- Cd1 Mg1 Te10 Zn8 (space group P1), neutral Zn on the Te site (site 8 of 10), 40-atom cell, from the pure elements: MACE-MPA-0+D3(BJ) (machine-learned potential) formation energy 2.93 eV
- ZrRh5In4 (space group P4/mmm), (110) surface, 4.6 Å film: r2SCAN meta-GGA density of states within about 0.2 eV of the Fermi energy 0.621 states/eV per atom
- Ta4 Ti4 W3 (110) surface (space group C2/m), 13.4 Å film: r2SCAN+SOC computed VBM–CBM gap 0.00 eV
- Al2 Ba1 Sn2 (100) surface (space group P4/nmm), 5.1 Å film: r2SCAN meta-GGA work function φ 3.78 eV
- Mo1 Ni1 Si1 (100) surface (space group Pnma), 6.0 Å film: HSE06 hybrid DFT (remark: doubtful: it includes the strain energy of another functional's geometry) surface energy γ 3.01 J/m2
- Ir1 Rh1 Sn1 (space group Pnma): DFT (PBEsol) computed VBM–CBM gap 0.00 eV
- TaMn2B4 (space group Immm), (010) surface, 4.7 Å film: DFT (PBEsol) total magnetic moment per atom 0.54 Bohr magnetons per atom
- Pt1 Ti3 (space group Pm-3n), substitutional Ir impurity at the Ti site, 1 in 24: BLYP density of states within about 0.4 eV of the Fermi energy 1.139 states/eV per atom
- Al2 In1 Zn2 (100) surface (space group I4/mmm), 7.9 Å film: DFT (PBEsol) work function φ 4.44 eV
- Cr2 Mn3 V1 (space group P4/mmm), substitutional W impurity at the Cr site, 1 in 8: DFT (PBEsol) energy of substitution 0.27 eV
- Pd1 Rh5 Y6 (010) surface (space group Cmmm), 7.2 Å film: vdW-DF3-opt2 (remark: doubtful) density of states within about 0.2 eV of the Fermi energy 0.571 states/eV per atom
- Ba1 Ga3 Pt1 (space group C2/c), substitutional Cd impurity at the Ga site (5-fold site), 1 in 18: HSE06 hybrid DFT energy of substitution 0.72 eV